Calculated properties

Compound	System	Method	Remark	Result
BP atop S-Mo-Se (bottom to top) MoSSe, AbA Ba stacking	atomic planes listed from the bottom, A/B/C for anions, layers strained to share one in-plane unit cell	optB86b-vdW	not checked against measurements	VBM energy with the top-side vacuum level set to zero -5.325 eV; conduction band minimum relative to the top vacuum level -4.363 eV
bilayer of GaSe-type GaInS2 (S-Ga-In-S from the bottom) on PtSe2 in AbC BccB stacking	atomic planes listed from the bottom, A/B/C for anions, layers strained to share one in-plane unit cell	HSE06 on r2SCAN+rVV10 geometries	not checked against measurements	valence-band maximum (VBM) at Γ vs. vacuum above the slab -6.525 eV; proportion of the valence-band-edge state localised in layer 1 from the bottom 100 %; proportion of the valence-band-edge state localised in layer 2 from the bottom 0.00 %; conduction band minimum (CBM) relative to the top-side vacuum level, at 0.44 of the way from Γ to M -4.561 eV; contribution of layer 1 from the bottom to the conduction band minimum 97 %; contribution of layer 2 from the bottom to the conduction band minimum 3 %
a bilayer of α-In2Se3-type Al2Se3 (fourfold side down) on α-In2Se3-type Al2Se3 (fourfold side up) in AcBbA BaAcB stacking	sites lettered from the bottom, anions in capitals	r2SCAN+rVV10	not checked against measurements	valence band maximum at 0.24 of the way from Γ to M relative to the upper vacuum level -6.855 eV; proportion of the valence-band-edge state localised in layer 1 from the bottom 50 %; proportion of the valence-band-edge state localised in layer 2 from the bottom 50 %; CBM energy at the M point referenced to the top-surface vacuum level -4.980 eV; contribution of layer 1 from the bottom to the conduction band minimum 50 %; contribution of layer 2 from the bottom to the conduction band minimum 50 %
an NbOI2-type monolayer of ZrOF2	relaxed from a polar start	r2SCAN+rVV10	not checked against measurements; it has no polar well; another form is lower than the polar one	valence-band maximum (VBM) at Γ vs. vacuum above the slab -7.240 eV; conduction band minimum at Γ relative to the top vacuum level -3.237 eV
bilayer of WSiGeN4 (N-Si-N-W-N-Ge-N from the bottom) on WSi2N4 in AbBcBbA BaAcAaB stacking	atomic planes listed from the bottom, A/B/C for anions, layers strained to share one in-plane unit cell	DFT (LDA)	not checked against measurements	VBM energy with the top-side vacuum level set to zero -5.746 eV; conduction band minimum relative to the top vacuum level -3.947 eV
bilayer heterojunction with a ZrSe₂ top layer and a polar CuBiP₂Se₆ bottom layer	√3×√3/1×1 supercell, twist angle 30°, polar layer strained to match, its polarization pointing away from ZrSe₂, which is on its Cu-free side	optB86b-vdW	not checked against measurements	VBM energy with the top-side vacuum level set to zero -5.734 eV; conduction band minimum relative to the top vacuum level -5.298 eV
vdW bilayer of GaS with zero twist angle and AbbA BccB stacking	at 4 GPa vertical pressure, sites listed from the bottom up, capitals for anions	rev-vdW-DF2	not checked against measurements	VBM energy with the top-side vacuum level set to zero -5.909 eV; conduction band minimum relative to the top vacuum level -4.118 eV
bilayer of SnSSe (S-Sn-Se from the bottom) on SnSSe (Se-Sn-S from the bottom) in AcB AcB stacking	sites labeled bottom to top, uppercase for anions and lowercase for cations	rev-vdW-DF2	not checked against measurements	VBM energy with the top-side vacuum level set to zero -6.174 eV; conduction band minimum relative to the top vacuum level -5.385 eV
a bilayer of BiTeI (Te-Bi-I from the bottom) in AbC AcB stacking	sites lettered from the bottom, anions in capitals	optB86b-vdW	not checked against measurements	VBM energy with the top-side vacuum level set to zero -6.017 eV; conduction band minimum relative to the top vacuum level -4.790 eV
monolayer GaSe-type InS on a polar monolayer of α-In2Se3-type Ga2Se3	1×1 on 1×1 cells, the polar layer strained to fit, the polar layer's dipole towards GaSe-type InS, which lies on its fourfold side	rev-vdW-DF2	not checked against measurements	VBM energy with the top-side vacuum level set to zero -5.326 eV; conduction band minimum relative to the top vacuum level -4.922 eV
AgGaP₂Se₆ (monolayer, CuInP₂S₆-type)	structure relaxed starting from a polar configuration	HSE06 on r2SCAN+rVV10 geometries	not checked against measurements; it has no polar well	vacuum-aligned VBM at K (upper-side vacuum) -6.002 eV; conduction band minimum at Γ relative to the top vacuum level -4.158 eV
6-layer MoS₂ with AbA BcB CaC AbA CaC BcB stacking	sites labeled bottom to top, uppercase for anions and lowercase for cations	DFT (LDA)	not checked against measurements	VBM energy with the top-side vacuum level set to zero -5.295 eV; conduction band minimum relative to the top vacuum level -4.558 eV
a bilayer of SnSSe (S-Sn-Se from the bottom) on PtSe2 in AbC BcA stacking	sites lettered from the bottom, anions in capitals, strained to a common lattice	optB86b-vdW	not checked against measurements	VBM energy with the top-side vacuum level set to zero -5.528 eV; conduction band minimum relative to the top vacuum level -5.235 eV
bilayer MoSi₂N₄ in the parallel AbBcBbA BcCaCcB configuration	at 2 GPa vertical pressure, sites listed from the bottom up, capitals for anions	r2SCAN+rVV10	not checked against measurements	valence-band maximum (VBM) at Γ vs. vacuum above the slab -5.222 eV; proportion of the valence-band-edge state localised in layer 1 from the bottom 94 %; proportion of the valence-band-edge state localised in layer 2 from the bottom 6 %; EC(K) − E_vac,top -3.542 eV; contribution of layer 1 from the bottom to the conduction band minimum 0.00 %; contribution of layer 2 from the bottom to the conduction band minimum 100 %